Computed values

When Sr2SiPtO6 in #87 is calculated with DFT (PBEsol), the electron effective mass is 0.96 m_e. When Mg3STe2 in #44 is calculated with r2SCAN meta-GGA, the electron effective mass is 0.23 m_e. We ran r2SCAN+D3(BJ)-ATM on C4Br4S3 in #2 (biaxial ε_∥ = -1.5%, (010) plane) (remark: doubtful) and found that its electron effective mass is 1.39 m_e. When C15H10O2 in #2 (under an applied pressure of 3 GPa) is calculated with r2SCAN+D3(BJ) (remark: doubtful), the electron effective mass is 1.47 m_e. When TlIn4I5 in #166 is calculated with WC (remark: doubtful), the electron effective mass is 0.24 m_e. When wolframite-type MgWO4 in #13 (uniaxial [010] strain of -1.5%) is calculated with HSE06 hybrid DFT, the electron effective mass is 2.51 m_e. We ran r2SCAN meta-GGA on LaFI2 in #160 and found that its electron effective mass is 1.27 m_e. When chalcopyrite MgGeAs2 is calculated with r2SCAN meta-GGA, the electron effective mass is 0.10 m_e. We ran DFT (PBEsol) on BaHfPb2O6 in #216 and found that its electron effective mass is 0.36 m_e. When XeC2O4F2 in #12 (biaxial ε_∥ = -1.5%, (100) plane) is calculated with HSE12, the electron effective mass is 2.25 m_e. We ran r2SCAN meta-GGA on CdSr2O3 in #15 and found that its electron effective mass is 0.32 m_e. We ran r2SCAN+D3(BJ) on CI3F3Si in C2/m (at 3 GPa) (remark: doubtful) and found that its electron effective mass is 0.89 m_e.